PbO (Cmce)
functional: LDA
mh* (harmonic average over directions): 2.084 m₀